Computed values

When an O vacancy with added 2 F (charge 0; 2.4 Å into the amorphous Al2O3 from the interface; nearest its centre are F at 1.8 Å, O at 1.8 Å and Al at 1.8 Å) in a stack of amorphous Al2O3 on amorphous InGaZnO4 is calculated with PBEsol on HSE06 geometries (remark: atoms' shifts narrowly missed their lab check; one small model of the interface), the initial-state contribution to the defect-induced Al 2p binding-energy shift ΔE_B of an individual atom 3.1 Å from the defect center (algebraically lower of 2 distinct shifts at that distance) is -0.20 eV, the initial-state contribution to the defect-induced Al 2p binding-energy shift ΔE_B of an individual atom 3.1 Å from the defect center (algebraically higher of 2 distinct shifts at that distance) is -0.14 eV, the initial-state O 1s binding energy shift due to the defect, for a single atom 3.4 Å from the defect centre is 0.15 eV, the initial-state O 1s binding energy shift due to the defect, for a single atom 3.6 Å from the defect centre is 0.19 eV, the initial-state contribution to the defect-induced O 1s binding-energy shift ΔE_B of an individual atom 4.1 Å from the defect center (algebraically lower of 2 distinct shifts at that distance) is -0.35 eV and the initial-state contribution to the defect-induced O 1s binding-energy shift ΔE_B of an individual atom 4.1 Å from the defect center (algebraically higher of 2 distinct shifts at that distance) is 0.69 eV. When aqueous [Rh(C2H3O2)(H2O)5]²⁺ (octahedral, singlet, ligand bound by 1 carboxyl O; ligand, in any protonation state: acetate) is calculated with ωB97M-V/SMD//B3LYP-D4 with no outer waters, the IAO-derived charge on the rhodium atom is 1.41 e, the IAO charge on the ethanoate ligand is -0.49 e, the IAO group charge averaged over the water ligands is 0.22 e and the highest IAO charge on any H atom is 0.453 e.